{"compound": "AuInSe2", "space_group": "I-42m", "method": "DFT-r2SCAN", "magnetic moment [Bohr magnetons per atom]": 0.0}